DFT results

crystal	space group	case	method	closest manganese–tellurium distance, charge state -1 [Å]	off-center displacement of Mn (charge state -1) [Å]
BiSbTe3	#10	Mn at the Bi position (Mn_Bi), alloy with an ordered atomic arrangement	r2SCAN+rVV10	2.89	0.16